{"formula": "Na2NiO2", "sg": "Immm", "case": "+3% uniaxial strain along [100], other dimensions held", "xc": "PBEsol", "lowest optical phonon at the zone centre (negative if imaginary) [cm⁻¹]": 138.4}
{"formula": "HfPtS4", "sg": "P2/m", "case": "(100) in-plane biaxial strain of -3.6%, no out-of-plane cell relaxation", "xc": "SevenNet-0+D3(BJ) (machine-learned potential)", "lowest optical phonon at the zone centre (negative if imaginary) [cm⁻¹]": 49.47}